DFT results

Compound & System & Method & Remark & Result \\
\hline
a-Co71B15Hf14 & - & DFT-r2SCAN & a learned potential made the glass; this method failed its lab check & κ_lat at T = 300 K 0.64 W/(m K) \\
amorphous Si40B34Al26 oxide & - & DFT-r2SCAN & a learned potential made the glass & static k value 3.993 \\
melt-quenched amorphous C29H35Si36 (mass density 2.078 g cm⁻³) & - & r2SCAN+rVV10 & a learned potential made the glass & amorphous limit of thermal conductivity (Cahill–Pohl) at 300 K 1.5 W/(m K); Cahill-Pohl minimum thermal conductivity at high temperature 2.0 W/(m K); longitudinal acoustic velocity 7.87 km/s; v_T 4.82 km/s \\
a-Fe75P18W7 & - & DFT-r2SCAN & a learned potential made the glass & constant-volume specific heat (harmonic approximation, 500 K) 0.399 J/g·K; constant-volume specific heat (harmonic approximation, 600 K) 0.403 J/g·K \\
amorphous Hf89Ta11 oxide & - & r2SCAN+rVV10 & a learned potential made the glass & average Born effective charge of Hf 5.07 e; average Born effective charge of O -2.50 e; average Born effective charge of Ta 5.84 e \\
melt-quenched amorphous SiO2–B2O3–Na2O–Al2O3 (66.7 mol% SiO2, 14.7 mol% B2O3, 12 mol% Na2O, 6.7 mol% Al2O3) & - & r2SCAN+rVV10 & a learned potential made the glass & constant-volume specific heat (harmonic approximation, 100 K) 0.318 J/g·K; constant-volume specific heat (harmonic approximation, 150 K) 0.473 J/g·K; constant-volume specific heat (harmonic approximation, 200 K) 0.601 J/g·K; constant-volume specific heat (harmonic approximation, 250 K) 0.710 J/g·K; constant-volume specific heat (harmonic approximation, 300 K) 0.801 J/g·K; constant-volume specific heat (harmonic approximation, 400 K) 0.941 J/g·K \\
amorphous Al2O3 & interstitial Pt, mean over sites & DFT-HSE06 & this method failed its lab check; a learned potential made the glass & ε(+2/+3) − E_v 0.22 eV; E_c − ε(+2/+3) 5.25 eV; ε(+1/+2) − E_v 2.26 eV; E_c − ε(+1/+2) 3.20 eV; ε(0/+1) − E_v 2.20 eV; E_c − ε(0/+1) 3.26 eV \\
a-Co74B14Si7Al5 & - & DFT-r2SCAN & a learned potential made the glass & mass density ρ_m 7.84 g/cm³ \\
melt-quenched amorphous Al2O3–Sc2O3–SiO2 (48.3 mol% Al2O3, 18.3 mol% Sc2O3, 33.3 mol% SiO2) & - & r2SCAN+rVV10 & a learned potential made the glass & amorphous limit of thermal conductivity (Cahill–Pohl) at 300 K 1.3 W/(m K); Cahill-Pohl minimum thermal conductivity at high temperature 1.6 W/(m K); longitudinal acoustic velocity 7.24 km/s; v_T 4.00 km/s \\
melt-quenched amorphous Al50N50 & C_i defect, mean over sites & DFT-HSE06 & this method missed its lab check in oxides; a learned potential made the glass & ε_vert(-2→-1) − E_VBM 1.36 eV; -2 → -1 charge transition level below the conduction band bottom, atoms fixed in the relaxed structure of charge state -2 2.16 eV; ε_vert(-3→-2) − E_VBM 1.50 eV; -3 → -2 charge transition level below the conduction band bottom, atoms fixed in the relaxed structure of charge state -3 2.02 eV \\
melt-quenched amorphous Al25Hf12.5O62.5 & Mg_Hf defect, mean over sites, Fermi level at the valence band's top, against hcp Mg and hcp Hf & DFT-r2SCAN & the same calculation in HSE06 failed its lab check; a learned potential made the glass & formation energy in charge state 0 6.25 eV; formation energy in charge state -1 7.25 eV; formation energy in charge state -2 7.98 eV \\
melt-quenched amorphous S50Te26Ge24 & - & r2SCAN+rVV10 & a learned potential made the glass & average Born effective charge of Ge 2.66 e; average Born effective charge of S -1.40 e; average Born effective charge of Te 0.24 e \\
melt-quenched amorphous N50Ta36Si14 & - & DFT-r2SCAN & a learned potential made the glass; this method failed its lab check & total thermal conductivity (T = 100 K) 0.670 W/(m K); total thermal conductivity (T = 150 K) 0.903 W/(m K); total thermal conductivity (T = 200 K) 1.11 W/(m K); total thermal conductivity (T = 250 K) 1.31 W/(m K); total thermal conductivity (T = 400 K) 1.88 W/(m K); total thermal conductivity (T = 500 K) 2.26 W/(m K) \\
melt-quenched amorphous Si50Te50 & - & r2SCAN with HSE06's shift & a learned potential made the glass & real part of the refractive index at 1550 nm 3.179 \\
melt-quenched amorphous SiO2–Bi2O3 (75.8 mol% SiO2, 24.2 mol% Bi2O3) & - & r2SCAN+rVV10 & a learned potential made the glass & clamped-ion relative permittivity 3.16; ε_static 9.71 \\
melt-quenched amorphous Se66Ge23Sb11 & - & r2SCAN+rVV10 & a learned potential made the glass & constant-volume specific heat (harmonic approximation, 500 K) 0.297 J/g·K; constant-volume specific heat (harmonic approximation, 600 K) 0.299 J/g·K \\